Computed values

compound, system, theory, remark, result
adsorbed B atom on Si-terminated t-WSi2(112), -, RPBE//rev-vdW-DF2, the same calculation in rev-vdW-DF2 missed its lab check; an adsorbed atom has sunk below the surface, formation energy ΔE_f with respect to gaseous BH3 and H2 -0.21 eV
one N atom replacing one O atom in amorphous In-Ga-Zn oxide (In:Ga:Zn atomic ratio 2:3:1), "for E_F at the conduction band minimum and ½N2 and ½O2 reservoirs, at the oxygen site formerly bound to gallium at 1.84 and 1.85 Å and indium at 2.16 Å", HSE06 (relaxed in HSE06), "a learned potential made the glass; not checked against measurements, and a related check on crystals missed; one site in one model", energy required to form the defect in charge state +1 6.48 eV; energy required to form the defect in charge state 0 4.63 eV; energy required to form the defect in charge state -1 3.67 eV
V_O filled by one H in amorphous InGaZnO4 (cooling rate = 270 K/ps), "mean over 3 sites with 2 In + 1 Ga + 1 Zn around the site, Fermi level at the conduction band minimum, against ½O2 and ½H2", HSE06, a learned potential made the glass; not checked against measurements, energy required to form the defect in charge state +1 3.17 eV
CH2 on (010)-oriented ScSi with a mixed Sc/Si terminating layer (crystal axes chosen so that c < a < b), -, rev-vdW-DF2, this method missed its lab check; the program warned about an electronic state, formation energy ΔE_f with respect to gaseous CH4 and H2 1.13 eV
Al(N(CH3)2)Cl adsorbed on Al/Sc-terminated Al3Sc(111), -, r2SCAN+rVV10//rev-vdW-DF2, the same calculation in rev-vdW-DF2 missed its lab check, formation energy w.r.t. Al(s) + CH4(g) + NH3(g) + HCl(g) + H2(g) -0.73 eV
a-In-Zn-O (In:Zn = 2:1) containing an Cl_i defect, "site average, E_F at the conduction-band edge, referenced to ½Cl2", r2SCAN, a learned potential made the glass; not checked against measurements, energy required to form the defect in charge state -1 -0.59 eV
HCO adsorbed on the Ir(211) surface, -, optB88-vdW//rev-vdW-DF2, the same calculation in rev-vdW-DF2 missed its lab check, "formation energy E_f with respect to gaseous CH4, H2O and H2 0.60 eV"
Mo(CO)3 adsorbed on Mo/Si-terminated tetragonal MoSi2(110), -, rev-vdW-DF2, this method missed its lab check, "formation energy ΔE_f with respect to solid molybdenum and gaseous CH4, H2O and H2 4.26 eV"
SiH2Br adsorbed on the Mo(110) surface, -, RPBE//rev-vdW-DF2, "the same calculation in rev-vdW-DF2 missed its lab check; some starts fell apart, so it may be short-lived", "formation energy E_f with respect to gaseous SiH4, HBr and H2 -2.34 eV"
BBB adsorbed on the Ru(0001) surface, -, optB88-vdW//rev-vdW-DF2, the same calculation in rev-vdW-DF2 missed its lab check, formation energy ΔE_f with respect to gaseous BH3 and H2 -3.54 eV
CH3CHOH adsorbed on the Rh(111) surface, -, optB88-vdW//rev-vdW-DF2, the same calculation in rev-vdW-DF2 missed its lab check, "formation energy E_f with respect to gaseous CH4, H2O and H2 1.25 eV"
one N atom replacing one O atom in amorphous In-Ga-Zn oxide (In:Ga:Zn atomic ratio 2:1:3), "E_F at CBM, vs. ½N2 and ½O2, original O-site coordination: 1 Zn (1.89 Å) + 2 In (2.05, 2.12 Å)", HISS, "a learned potential made the glass; not checked against measurements, and a related check on crystals missed; a single hole may be bound too weakly; one site in one model", energy required to form the defect in charge state 0 4.67 eV
Si-terminated C49-TiSi2(021) slab (cell edges a < c < b) with adsorbed CHCCCHC, -, rev-vdW-DF2, this method missed its lab check; the surface itself rearranges, formation energy ΔE_f with respect to gaseous CH4 and H2 6.28 eV
"Al(CH3O) adsorbate on Al3Ta(110), Al-terminated", -, RPBE//rev-vdW-DF2, the same calculation in rev-vdW-DF2 missed its lab check, "formation energy ΔE_f with respect to solid aluminum and gaseous CH4, H2O and H2 0.81 eV"
H_i near the a-ZrO2/a-SiO2 interface, "4.6 Å from interface 1 in a-ZrO2, bonded to 1 O for q = +1 and to 3 Zr for q = -1, E_F at the VBM of a-ZrO2, relative to H2 molecules", HSE06, one site in one model; its depth differs with its charge; not checked against measurements, formation energy of the -1 charge state 4.27 eV
interstitial H near the interface of amorphous Al2O3 on amorphous InGaZnO4, "1.7 Å into the amorphous InGaZnO4 from interface 1, bonded to 1 O at charge +1, bonded to 2 In at charge -1, Fermi level at the VBM of amorphous InGaZnO4, against H2 molecules", HSE06, one site in one model; not checked against measurements, formation energy of the +1 charge state -3.22 eV